First-principles data

When Y2RhAs2 (space group P63/mmc) is calculated with r2SCAN, the formation energy from the elements is -1.40 eV atom⁻¹.

We ran r2SCAN on Pd2Si (palladium silicide) (space group R-3m) and found that its formation energy from the elements is -0.60 eV atom⁻¹. In experiments on Pd2Si (P-62m), the formation enthalpy is -240 kJ/mol, or -0.828 eV/atom (298 K).

We ran r2SCAN+rVV10 on C20H44Li2N4 (space group P-1) and found that its formation energy from the elements is -0.17 eV atom⁻¹.

When K3Ca2H7 (space group I4/mmm) is calculated with r2SCAN, the formation energy from the elements is -0.45 eV atom⁻¹.

We ran r2SCAN on LaCoZnGa2 (space group P4/mmm) and found that its formation energy from the elements is -0.41 eV atom⁻¹.

We ran r2SCAN+rVV10 on C20H16F8I4O4 (space group P-1) and found that its formation energy from the elements is -0.40 eV atom⁻¹.

When Ca2YTaO6 (space group I4/m) is calculated with r2SCAN, the formation energy from the elements is -3.39 eV atom⁻¹.

We ran r2SCAN on Hf6IrSn2 (space group P-62m) and found that its formation energy from the elements is -0.54 eV atom⁻¹.

We ran r2SCAN+rVV10 on C8H16N2O2 (space group P21/c) and found that its formation energy from the elements is -0.29 eV atom⁻¹.

When MoPd6Pt2 (space group C2/m) is calculated with r2SCAN, the formation energy from the elements is -0.14 eV atom⁻¹.

We ran r2SCAN+U on Fr2KPuBr6 (space group Fm-3m) and found that its formation energy from the elements is -2.03 eV atom⁻¹.

We ran r2SCAN+rVV10 on Cs4CeSm3S8 (space group R-3m) and found that its formation energy from the elements is -2.15 eV atom⁻¹.